312 MAX phase Ti3C2Ge, +2.4% biaxial strain in the (0001) plane, other dimensions held by PBE => mean nearest-neighbour (NN) spacing 2.253 Å, distance from carbon to the closest atom in its first coordination shell 2.119 Å, maximum first-shell bond length around carbon 2.236 Å
Ta2PdS6 [C2/m, No. 12], +3% uniaxial strain along [010], other dimensions held by PBE+D3(BJ) => mean nearest-neighbour (NN) spacing 2.408 Å, distance from tantalum to the closest atom in its first coordination shell 2.493 Å, maximum first-shell bond length around tantalum 2.592 Å